DFT results

Q: What does PBE0-D3(BJ) give for the gas-phase reaction WO2Br2 → WO2Br + Br?
A: The reactant W-Br distance to the leaving group is 2.392 angstrom, the Σ(Wiberg-Mayer bond orders) to the leaving ligand is 0.93, the relaxed force constant of the bond that breaks is 258 N/m, the Bader charge of the leaving ligand in the reactant is -0.44 e and the electronic dissociation energy to unrelaxed fragments is 416 kJ/mol.

Task: estimate the PBE0-D3(BJ) result for the gas-phase reaction WBr6 → WBr5 + Br.
Answer: reactant W-Br distance to the leaving group 2.446 angstrom, Σ(Wiberg-Mayer bond orders) to the leaving ligand 0.96, relaxed force constant of the bond that breaks 169 N/m, Bader charge of the leaving ligand in the reactant -0.37 e and electronic dissociation energy to unrelaxed fragments 257 kJ/mol